Computed values

monoclinic HgCu2GeSe3S (Cm) by HSE06 -> formation energy -0.37 eV per atom